Calculated properties

SnCs5P3 [P2_1/c, no. 14] | DFT (r2SCAN) | r2SCAN-calculated ε_inf: 6.08
InZnLiAsP [P3m1, no. 156] | DFT (r2SCAN) | r2SCAN-calculated ε_inf: 11.10